Computed values

PBEsol run on Ba2SnTiO6 in Fm-3m finished: mean atomic volume = 13 A^3/atom